DFT results

Q: What does r2SCAN+rVV10 give for CuSnTaS5 in P21/m?
A: The formation energy is -0.73 eV per atom.

Task: estimate the r2SCAN+rVV10 result for Sr2VN3 in C2/c.
Answer: formation energy -1.41 eV per atom

Q: What does r2SCAN+rVV10 give for monoclinic Sb$_{2}$SiS$_{4}$F$_{4}$ in C2?
A: The formation energy is -1.64 eV per atom.

Q: What does r2SCAN+rVV10 give for tetragonal Na$_{2}$ZnSiSe$_{4}$ in I$\bar{4}$2m?
A: The formation energy is -0.94 eV per atom.

Task: estimate the optB86b-vdW result for HfH2Br2 in P-4m2.
Answer: formation energy -0.82 eV per atom

Q: What does r2SCAN+rVV10 give for rhombohedral GeTe (spin polarization neglected)?
A: The formation energy is -0.04 eV per atom.
In the lab, GeTe (R3m) shows a formation enthalpy of -7.8 kcal/mol (298 K).

Q: What does r²SCAN give for Ca2Pd2Si in Fdd2?
A: The formation energy is -0.83 eV per atom.

Task: estimate the r²SCAN result for Na3LuO2F2 in R-3m.
Answer: formation energy -3.00 eV per atom

Task: estimate the r²SCAN result for rhombohedral Sc(H$_{2}$PO$_{2}$)$_{3}$ in R$\bar{3}$.
Answer: formation energy -1.57 eV per atom

Q: What does r²SCAN give for γ0-Li$_{2}$MgSiO$_{4}$?
A: The formation energy is -2.81 eV per atom.

Q: What does r²SCAN give for cubic Li$_{2}$NiIn in F$\bar{4}$3m?
A: The formation energy is -0.20 eV per atom.

Q: What does PBEsol give for tetragonal LuSbTe in P4/nmm?
A: The formation energy is -1.00 eV per atom.

Q: What does r²SCAN give for cubic B$_{3}$AsSe$_{6}$ in Pa$\bar{3}$?
A: The formation energy is -0.18 eV per atom.

Q: What does r2SCAN+rVV10 give for AgCdScI6 in P1?
A: The formation energy is -0.91 eV per atom.

Q: What does r²SCAN give for hexagonal RbGeAs in P6$_{3}$mc?
A: The formation energy is -0.36 eV per atom.

Task: estimate the r²SCAN result for Sn2(PO4)Cl in Ama2.
Answer: formation energy -1.84 eV per atom

Q: What does r²SCAN give for samarium cobalt oxide (SmCo₂O₂) in C2/m, No. 12?
A: The formation energy is -1.48 eV per atom.

Q: What does r²SCAN give for BiScS3 in Pnma?
A: The formation energy is -1.29 eV per atom.

Task: estimate the r²SCAN result for A15 Mo$_{3}$Al in Pm$\bar{3}$n.
Answer: formation energy -0.26 eV per atom

Q: What does r²SCAN give for ThCoH6 in R-3m?
A: The formation energy is -0.33 eV per atom.

Task: estimate the r²SCAN result for cubic LuGaF$_{6}$ in Fm$\bar{3}$m.
Answer: formation energy -3.62 eV per atom

Q: What does r²SCAN give for hexagonal Zr$_{5}$Pb$_{3}$Ge in P6$_{3}$/mcm?
A: The formation energy is -0.57 eV per atom.

Q: What does r²SCAN give for monoclinic LiTi$_{3}$N$_{4}$ in C2/m?
A: The formation energy is -1.73 eV per atom.

Task: estimate the PBEsol result for LaPd2Pt2Cd4 in I4/mmm.
Answer: formation energy -0.55 eV per atom